DFT results

| formula | space group | functional | remark | mixing energy relative to Rb$_{2}$In$_{3}$ and Rb$_{2}$Al$_{3}$ in the I4/mmm structure [meV/atom] |
|---|---|---|---|---|
| tetragonal ordered Rb$_{2}$Al$_{0.5}$In$_{2.5}$ | I4mm, No. 107 | PBEsol | doubtful: the cell and its end members may not have kept one structure | 25.87 |